Simulation summary

Compound & Symmetry & Case & Theory & Remark & Result \\
\hline
TaNbAsP & Imm2 & (010) surface, 6.8 Å film & revPBE & - & theoretical energy band gap 0.00 eV \\
Tl2VCS & P-6m2 & - & PW91 & doubtful & net magnetization 0.17 μB per atom \\
WGeSi(001) slab & C2/m & 18.1 Å thick film & PBE & doubtful: it includes the strain energy of another functional's geometry & surface energy 1.18 J m⁻² \\
HfZrN2(11-20) slab & P-6m2 & 7.9 Å thick film & PBE & - & vacuum work function 3.83 eV \\
Sn4Ge10SiC & Pm & - & PET-OMAD-S (machine-learned potential) & - & E_form 0.22 eV/atom \\
Al3PAs2 & P3m1 & neutral arsenic vacancy defect (VAs) (site 2 of 2), 54-atom cell, chemical potentials of the pure elements & PBE & doubtful & energy of formation 3.78 eV \\
W2ReO9 & Cmmm & neutral oxygen vacancy defect (VO) (site 2 of 4), 24-atom cell, chemical potentials of the pure elements & PBE & - & energy of formation 4.13 eV \\
GaAl2AsSb2 & Imm2 & - & PBEsol & without LO-TO splitting & ω_max(Γ) 347 cm^-1 \\